LuInSn in Imma, on the lattice of LuAlSn | PBE | density of states within about 0.2 eV of the Fermi level: 0.436 states/eV per atom
CuTi in Amm2 | revTPSS | density of states within about 0.2 eV of the Fermi level: 1.016 states/eV per atom
ordered CdS0.5Se0.5 in P4/mmm | PBE (remark: doubtful) | density of states within about 0.2 eV of the Fermi level: 0.101 states/eV per atom
ruthenium | optB86b-vdW | density of states within about 0.2 eV of the Fermi level: 0.788 states/eV per atom | mean Fermi velocity: 6.870 10⁵ m/s
VSrO3 in Pm-3m, in the unit cell of SrMoO3 | PBE | density of states within about 0.2 eV of the Fermi level: 0.405 states/eV per atom
IrPtSi2 in Pmn2_1, (001)-plane biaxial strain: +2%, cell clamped out of plane | LDA | density of states within about 0.2 eV of the Fermi level: 0.137 states/eV per atom | energy relative to the unstrained cell: 17.87 meV/atom | mean in-plane stress, positive in tension: 9.554 GPa
Heusler Zn2CuAu in Fm-3m | PBEsol | density of states within about 0.2 eV of the Fermi level: 0.247 states/eV per atom | mean Fermi velocity: 13.53 10⁵ m/s
Sn2NiAu in P-6m2, (0001)-plane biaxial strain: -3.6%, cell clamped out of plane | LDA | density of states within about 0.2 eV of the Fermi level: 0.362 states/eV per atom
Sn2Cu3Ag3 in Pmm2, +2% (001) biaxial strain | LDA | density of states within about 0.2 eV of the Fermi level: 0.250 states/eV per atom | mean in-plane stress, positive in tension: 2.556 GPa
TiSe2 in Fm-3m, at 2 GPa | PBEsol | density of states within about 0.2 eV of the Fermi level: 1.060 states/eV per atom | mean Fermi velocity: 2.476 10⁵ m/s | spin polarisation near the Fermi level: 79.15 % | largest spin moment on one atom: 0.340 μB
VHfO4 in P4/mmm | PBE | density of states within about 0.2 eV of the Fermi level: 0.292 states/eV per atom | spin polarisation near the Fermi level: 100 % | largest spin moment on one atom: 1.232 μB
Tc2ThSi2 in I4/mmm, +1.6% (001) biaxial strain | PBEsol | density of states within about 0.2 eV of the Fermi level: 0.914 states/eV per atom | mean in-plane stress, positive in tension: 1.369 GPa
silicon ditelluride, 2D sheet | LDA | density of states within about 0.2 eV of the Fermi level: 0.443 states/eV per atom
TaNbRu6 in P4/mmm, -1.5% uniaxial strain along [100] | LDA | density of states within about 0.2 eV of the Fermi level: 1.164 states/eV per atom
LaHg2 in P6/mmm, -2% biaxial strain in the (0001) plane | PBEsol | density of states within about 0.2 eV of the Fermi level: 0.760 states/eV per atom | mean Fermi velocity: 5.177 10⁵ m/s | mean in-plane stress, positive in tension: -2.705 GPa
ordered Pd2Ge0.5Si0.5 in P-6m2, pressure: 3 GPa | PBE | density of states within about 0.2 eV of the Fermi level: 0.497 states/eV per atom